Crystal & Space group & Method & Surface energy [J/m²] \\
\hline
orthorhombic Ti$_3$SeS$_5$(021) slab & #31 & r²SCAN+rVV10 & 0.35 \\